Computed values

potassium cobalt fluoride (Pm-3m) by r2SCAN+U → maximum altermagnetic splitting ΔE_max 0.06 eV, average AM spin splitting 0.010 eV, energy of the lowest non-altermagnetic order relative to the lowest altermagnetic order 13.5 meV per magnetic atom
FeAgF₅ (C2/c) by r2SCAN+rVV10 → maximum altermagnetic splitting ΔE_max 0.10 eV, average AM spin splitting 0.015 eV, energy of the lowest non-altermagnetic order relative to the lowest altermagnetic order 13.7 meV per magnetic atom